- intermetallic BaCuBi (P6<sub>3</sub>/mmc): hybrid DFT (HSE06) calculated band gap 0.25 eV
- Ba<sub>2</sub>Ca<sub>4</sub>SeTe<sub>5</sub> (C2/m): PET-OMAD-S+D3(BJ) (machine-learned potential) formation energy -1.73 eV per atom
- palladium boride (PdB) (Pnma): DFT (r2SCAN) (remark: doubtful: it relaxed to a cell whose proportions differ from the given one's by over 8%) volume 10.7 Å³ per atom
- MgCdGe<sub>2</sub>P<sub>4</sub> (R3m), (2,2) superlattice: DFT (r2SCAN) density of states within about 0.4 eV of the Fermi level 0.174 states/eV per atom